Calculated properties

Compound & Symmetry & System & Functional & net moment change [μ_B] \\
\hline
tetragonal CaCrSi$_4$O$_{10}$ & P4/ncc, No. 130 & neutral oxygen vacancy defect (v$_{O}$), Wyckoff position 8f (0.54, 0.46, 0.25), in the O-rich limit & r2SCAN+U & 0.0 \\
cubic Cd$_4$TeSe$_3$ & P-43m, No. 215 & neutral cadmium vacancy defect (v$_{Cd}$), Cd-rich growth conditions & r2SCAN+rVV10 & 0.0 \\
trirutile iron(III) tellurate & - & neutral iron vacancy defect (v$_{Fe}$), Fe-rich growth conditions & r2SCAN+U & 4 \\
wolframite-type manganese(II) molybdate & P2/c, No. 13 & neutral oxygen vacancy defect (v$_{O}$), 4g position, fractional coordinates 0.29, 0.4, 0.05, O-rich chemical potential & r2SCAN+U & 0.0 \\
hexagonal antiperovskite Ba$_3$SbN & - & neutral barium vacancy defect (v$_{Ba}$), Ba-rich growth conditions & r2SCAN+rVV10 & 0.0 \\
rhombohedral Sb$_2$TeSe$_2$ & R3m, No. 160 & neutral selenium vacancy defect (v$_{Se}$), under Se-rich growth conditions, 3a site at x = 0, y = 0, z = 0.6 & r2SCAN+rVV10 & 0.0 \\
tetragonal SrV$_4$O$_9$ & P4/n, No. 85 & neutral oxygen vacancy defect (Va$_{O}$), 8g position, fractional coordinates 0.01, 0.67, 0.42, O-rich chemical potential & r2SCAN+U & 0.0 \\
cubic MgCd$_3$Se$_4$ & P-43m, No. 215 & neutral magnesium vacancy defect (v$_{Mg}$), Mg-rich growth conditions & r2SCAN+rVV10 & 0.0 \\
double perovskite La2NiRuO6 & - & V(La)[0] center, μ_La at the La-rich limit & r2SCAN+U & 3 \\
tetragonal lutetium disilicate & P4$_3$2$_1$2, No. 96 & neutral silicon vacancy defect (v$_{Si}$), Si-rich growth conditions & r²SCAN & 0.0 \\
PbZrO3 & Pbam & neutral Pb vacancy, site 4g at 0.2 0.13 0, Pb-rich & r²SCAN & 0.0 \\
NiCr2O4 & Ima2 & neutral O vacancy, site 8c at 0.03 0.74 1.0, O-rich & r2SCAN+U & 0.0 \\